Calculated properties

Q: What does BEEF-vdW give for AuSnAs in P3m1 (remark: doubtful: it includes the strain energy of another functional's geometry)?
A: The formation energy from the elements is 0.04 eV atom⁻¹.

Task: estimate the r2SCAN result for Mg2La3Ag in P4/mmm.
Answer: formation energy from the elements -0.17 eV atom⁻¹

Q: What does PET-OMat-S (machine-learned potential) give for CoPdB2 in P21/c?
A: The formation energy from the elements is -0.08 eV atom⁻¹.

Q: What does r2SCAN give for orthorhombic ordered LaSe0.5S1.5 in Imm2, no. 44?
A: The formation energy from the elements is -2.11 eV atom⁻¹.